DFT (PBEsol) predicts that ordered Ba0.75Sr0.25Po [Pm-3m] has a modulus of rigidity (Hill average) of 16.46 GPa, an aggregate Young's modulus Y (VRH) of 41.63 GPa, an elastic stiffness coefficient c11 of 72.38 GPa, an elastic stiffness coefficient c12 of 7.99 GPa and an elastic stiffness coefficient c44 of 10.14 GPa. DFT (r2SCAN) predicts that Hf2PtNiSi2 [R3m] (fixed Ti2PtNiSi2 cell) has a modulus of rigidity (Hill average) of 100.7 GPa, an aggregate Young's modulus Y (VRH) of 267.1 GPa, an elastic stiffness coefficient c11 of 388.1 GPa, an elastic stiffness coefficient c12 of 196.3 GPa and an elastic stiffness coefficient c13 of 184.1 GPa. MACE-MPA-0 (machine-learned potential) predicts that Mn2Co3Si [P63/mmc] has a modulus of rigidity (Hill average) of 79.13 GPa, an aggregate Young's modulus Y (VRH) of 202.3 GPa, an elastic stiffness coefficient c11 of 280.3 GPa, an elastic stiffness coefficient c12 of 100.1 GPa, an elastic stiffness coefficient c13 of 93.03 GPa and an elastic stiffness coefficient c33 of 241.1 GPa. PET-OMat-S (machine-learned potential) predicts that TaRuCo [P63/mmc] has a modulus of rigidity (Hill average) of 95.49 GPa, an aggregate Young's modulus Y (VRH) of 253.2 GPa, an elastic stiffness coefficient c11 of 397.1 GPa, an elastic stiffness coefficient c12 of 193.8 GPa, an elastic stiffness coefficient c13 of 148.3 GPa and an elastic stiffness coefficient c33 of 407.3 GPa. SevenNet-0 (machine-learned potential) gives W2RuAl3 [R-3m] a modulus of rigidity (Hill average) of 71.09 GPa, an aggregate Young's modulus Y (VRH) of 190.1 GPa, an elastic stiffness coefficient c11 of 287.9 GPa, an elastic stiffness coefficient c12 of 143.7 GPa, an elastic stiffness coefficient c13 of 148.6 GPa and an elastic stiffness coefficient c33 of 287.8 GPa. DFT (LDA) predicts that rock-salt SrO [Fm-3m] has a modulus of rigidity (Hill average) of 63.71 GPa, an aggregate Young's modulus Y (VRH) of 158.7 GPa, an elastic stiffness coefficient c11 of 207.8 GPa, an elastic stiffness coefficient c12 of 51.78 GPa and an elastic stiffness coefficient c44 of 55.65 GPa. Experiment gives it a shear modulus of 58.1 GPa (298 K), a Young's modulus of 146.9 GPa (240 K, Hill average of single-crystal elastic constants), a C11 of 160.1 GPa (rock salt, single crystal), a C12 of 45 GPa (NaCl type, single crystal, 298 K, adiabatic) and a C44 of 56 GPa (NaCl type, single crystal, 298 K, adiabatic). SevenNet-l3i5 (machine-learned potential) predicts that Y6Al3O2 [I4/mmm] has a modulus of rigidity (Hill average) of 20.14 GPa, an aggregate Young's modulus Y (VRH) of 55.42 GPa, an elastic stiffness coefficient c11 of 129.1 GPa, an elastic stiffness coefficient c12 of 76.94 GPa, an elastic stiffness coefficient c13 of 46.30 GPa and an elastic stiffness coefficient c33 of 93.04 GPa. MACE-MPA-0+D3(BJ) (machine-learned potential) gives RbGaAsH [P63mc] a modulus of rigidity (Hill average) of 20.35 GPa, an aggregate Young's modulus Y (VRH) of 50.70 GPa, an elastic stiffness coefficient c11 of 65.65 GPa, an elastic stiffness coefficient c12 of 27.56 GPa, an elastic stiffness coefficient c13 of 17.74 GPa and an elastic stiffness coefficient c33 of 47.94 GPa. PET-OMat-S (machine-learned potential) predicts that MgHg2Zn2Te5 [C2221] has a modulus of rigidity (Hill average) of 16.23 GPa, an aggregate Young's modulus Y (VRH) of 42.41 GPa, a maximum zone-centre phonon frequency ω_max of the modelled cell of 242.5 cm-1, a ΔE relative to the I-4m2 configuration of -0.754 meV atom⁻¹, a ν_VRH of 0.307 and an aggregate compressional wave velocity V_P of 3.131 km/s. PET-OMat-S (machine-learned potential) gives Fe5Pb [P4/mmm] a modulus of rigidity (Hill average) of 27.23 GPa, an aggregate Young's modulus Y (VRH) of 75.03 GPa, an elastic stiffness coefficient c11 of 147.6 GPa, an elastic stiffness coefficient c12 of 83.10 GPa, an elastic stiffness coefficient c13 of 88.95 GPa and an elastic stiffness coefficient c33 of 110.9 GPa. MACE-MPA-0 (machine-learned potential) gives Hf3RuRh2 [P4/mmm] a modulus of rigidity (Hill average) of 48.06 GPa, an aggregate Young's modulus Y (VRH) of 131.7 GPa, an elastic stiffness coefficient c11 of 230.3 GPa, an elastic stiffness coefficient c12 of 141.7 GPa, an elastic stiffness coefficient c13 of 144.4 GPa and an elastic stiffness coefficient c33 of 203.3 GPa. hybrid DFT (HSE06) gives VPd6In [P4/mmm] (remark: doubtful) a modulus of rigidity (Hill average) of 51.45 GPa, an aggregate Young's modulus Y (VRH) of 139.0 GPa, an elastic stiffness coefficient c11 of 189.2 GPa, an elastic stiffness coefficient c12 of 127.8 GPa, an elastic stiffness coefficient c13 of 143.3 GPa and an elastic stiffness coefficient c33 of 197.9 GPa. MACE-MPA-0 (machine-learned potential) gives Ta7Ni [I4/mmm] a modulus of rigidity (Hill average) of 52.57 GPa, an aggregate Young's modulus Y (VRH) of 145.4 GPa, an elastic stiffness coefficient c11 of 290.8 GPa, an elastic stiffness coefficient c12 of 156.5 GPa, an elastic stiffness coefficient c13 of 177.7 GPa and an elastic stiffness coefficient c33 of 263.5 GPa. DFT (PBEsol) gives CdHg2ZnTe4 [P-4m2] a modulus of rigidity (Hill average) of 15.51 GPa, an aggregate Young's modulus Y (VRH) of 41.57 GPa, an elastic stiffness coefficient c11 of 67.72 GPa, an elastic stiffness coefficient c12 of 25.21 GPa, an elastic stiffness coefficient c13 of 37.04 GPa and an elastic stiffness coefficient c33 of 56.07 GPa. DFT (r2SCAN) gives RbIF [I4/mmm] (fixed CsIF cell) a modulus of rigidity (Hill average) of 4.20 GPa, an aggregate Young's modulus Y (VRH) of 11.05 GPa, an elastic stiffness coefficient c11 of 17.73 GPa, an elastic stiffness coefficient c12 of -0.88 GPa and an elastic stiffness coefficient c13 of 6.99 GPa. MACE-MPA-0 (machine-learned potential) gives Pb3Cd2S5 [R-3m] a modulus of rigidity (Hill average) of 20.39 GPa, an aggregate Young's modulus Y (VRH) of 54.73 GPa, an elastic stiffness coefficient c11 of 79.17 GPa, an elastic stiffness coefficient c12 of 46.89 GPa, an elastic stiffness coefficient c13 of 45.20 GPa and an elastic stiffness coefficient c33 of 87.22 GPa. PET-OMat-S (machine-learned potential) gives Zn2SiSe4 [Fd-3m] (fixed Ni2SiSe4 cell) a modulus of rigidity (Hill average) of 25.85 GPa, an aggregate Young's modulus Y (VRH) of 71.67 GPa, an elastic stiffness coefficient c11 of 125.6 GPa, an elastic stiffness coefficient c12 of 94.64 GPa, an elastic stiffness coefficient c44 of 36.43 GPa and a ν_VRH of 0.386. PET-OMAD-S (machine-learned potential) gives Cu2B2S3Se [P1] a modulus of rigidity (Hill average) of 60.44 GPa, an aggregate Young's modulus Y (VRH) of 154.2 GPa, a maximum zone-centre phonon frequency ω_max of the modelled cell of 655.6 cm-1, an energy relative to the C2 ordering with 50% unlike pairs of 2.855 meV atom⁻¹, a ν_VRH of 0.276 and an aggregate compressional wave velocity V_P of 6.470 km/s. r2SCAN+D3(BJ) predicts that SeO2 [Fm-3m] has a modulus of rigidity (Hill average) of 61.85 GPa, an aggregate Young's modulus Y (VRH) of 167.4 GPa, an energy per atom referenced to the P1 structure of 719.0 meV atom⁻¹, a ν_VRH of 0.353 and an aggregate compressional wave velocity V_P of 6.867 km/s. MACE-MPA-0 (machine-learned potential) predicts that YTeSe2O [P4/nmm] has a modulus of rigidity (Hill average) of 23.46 GPa, an aggregate Young's modulus Y (VRH) of 61.04 GPa, an elastic stiffness coefficient c11 of 115.6 GPa, an elastic stiffness coefficient c12 of 59.90 GPa, an elastic stiffness coefficient c13 of 31.42 GPa and an elastic stiffness coefficient c33 of 47.67 GPa. PET-OMat-S (machine-learned potential) gives Mn6PtPd [Fm-3m] a modulus of rigidity (Hill average) of 91.15 GPa, an aggregate Young's modulus Y (VRH) of 181.6 GPa, an elastic stiffness coefficient c11 of 122.8 GPa, an elastic stiffness coefficient c12 of 28.74 GPa, an elastic stiffness coefficient c44 of 141.7 GPa and a ν_VRH of -0.004. r2SCAN+D3(BJ) gives joséite-B (Bi4Te2S) a modulus of rigidity (Hill average) of 17.83 GPa, an aggregate Young's modulus Y (VRH) of 45.29 GPa, an elastic stiffness coefficient c11 of 76.49 GPa, an elastic stiffness coefficient c12 of 23.32 GPa, an elastic stiffness coefficient c13 of 24.48 GPa and an elastic stiffness coefficient c33 of 30.13 GPa. PET-OMat-S (machine-learned potential) predicts that CaPdPb4 [Cmcm] has a modulus of rigidity (Hill average) of 7.76 GPa, an aggregate Young's modulus Y (VRH) of 21.93 GPa, a ν_VRH of 0.412, an aggregate compressional wave velocity V_P of 2.345 km/s, a polycrystalline shear wave velocity of 0.907 km/s and a Debye characteristic temperature from elastic data of 100.1 K. DFT (PBEsol) gives In5GaP3Sb3 [P3m1] a modulus of rigidity (Hill average) of 24.99 GPa, an aggregate Young's modulus Y (VRH) of 64.82 GPa, an elastic stiffness coefficient c11 of 90.05 GPa, an elastic stiffness coefficient c12 of 37.59 GPa, an elastic stiffness coefficient c13 of 30.12 GPa and an elastic stiffness coefficient c33 of 104.0 GPa.